First-principles data

* Y3InO6 in Ia-3: r²SCAN0 energy of formation -3.38 eV/atom
* Ta4MoMn in P4/mmm: Meep, on r²SCAN wire-grid extinction ratio at 193 nm 21.2 dB, wire-grid transmittance at 193 nm 40 %
* Cd3Te2Se in No. 9, (1 0 1) face: r²SCAN+rVV10 surface energy 0.40 J/m2
* Fe6CoGe in No. 166: DFT (r2SCAN) density 8.21 g/cm³, energy above competing phases 27 meV/atom, cohesive energy 4.65 eV/atom, states at Fermi level 0.46 per eV per atom